We ran ωB97X-D3(BJ) on the gas-phase ligand exchange Sn(CH3)4 + AlCl3 → Sn(CH3)3Cl + Al(CH3)Cl2 and found that its Sn-C distance (reacting bond in the first reactant) is 2.14 Å, its Sn-C Mayer bond order (reacting bond in the first reactant) is 1.02, its Hirshfeld charge on the Sn in the first reactant is 0.52 e, its Al-Cl distance (reacting bond in the second reactant) is 2.07 Å, its Al-Cl Mayer bond order (reacting bond in the second reactant) is 1.27 and its Hirshfeld charge on the Al in the second reactant is 0.54 e.